At the r²SCAN level, Ga2InHf (P-4m2) shows a net spin moment of 0.00 Bohr magnetons per atom.
At the r²SCAN level, RuHfZnO6 (Pna21) (remark: the magnetic order is undecided) shows a net spin moment of 0.00 Bohr magnetons per atom.